{"compound": "orthorhombic Cu2GeSe3", "space_group": "Imm2", "system": "(010) surface, 5.9 Å film", "method": "r²SCAN+rVV10", "DOS near EF (about ±0.2 eV) [states/eV per atom]": 0.202}